| formula | space group | case | theory | remark | result |
|---|---|---|---|---|---|
| cubic barium gallate | Fd-3m, No. 227 | - | PBEsol | - | orientationally averaged electronic relative permittivity ε_r,∞ 4.595; static refractive index n(0) averaged over directions 2.144; birefringence (n_e − n_o) 0.000 |
| tetragonal TaNbCo2Si2 | P-4m2, No. 115 | +1.5% (001) biaxial strain, out-of-plane dimension fixed | PBEsol | doubtful | orientationally averaged electronic relative permittivity ε_r,∞ 21.24; static refractive index n(0) averaged over directions 4.608 |
| tetragonal RbK3Na4S4 | I4mm, No. 107 | +5.4% shear, axes [100] and [001] | r²SCAN+D4 | - | orientationally averaged electronic relative permittivity ε_r,∞ 3.265; static refractive index n(0) averaged over directions 1.807 |
| monoclinic Sc2HfO5 | C2/c, No. 15 | cell parameters taken from Lu2HfO5 | r²SCAN+D3(BJ)-ATM | - | orientationally averaged electronic relative permittivity ε_r,∞ 4.250; static refractive index n(0) averaged over directions 2.062 |
| MgCd2Be2Te5 | I-4m2 | +2.25% shear strain between [001] and [110] | r²SCAN+D3(BJ) | - | orientationally averaged electronic relative permittivity ε_r,∞ 6.726; static refractive index n(0) averaged over directions 2.594 |
| orthorhombic LiTlCl2 | Cmcm, No. 63 | (010)-plane biaxial strain: +1.5% | r²SCAN | - | orientationally averaged electronic relative permittivity ε_r,∞ 3.380; static refractive index n(0) averaged over directions 1.839 |
| cubic NaAg3ZrSe4 | P-43m, No. 215 | (111)-plane biaxial strain: -1% | r²SCAN+D3(BJ)-ATM | - | orientationally averaged electronic relative permittivity ε_r,∞ 5.255; static refractive index n(0) averaged over directions 2.292 |
| CsRb2InBr4 | P2/m | - | r²SCAN | - | orientationally averaged electronic relative permittivity ε_r,∞ 2.900; static refractive index n(0) averaged over directions 1.703 |